DFT results

Formula & Theory & Shortest N–Rh bond length between adsorbate and surface [Å] & Intramolecular N–H bond length of the adsorbed species [Å] & Intra-adsorbate N–N bond length [Å] \\
\hline
NHNH adsorbed on the Rh(111) surface & rev-vdW-DF2 & 1.98 & 1.03 & 1.36 \\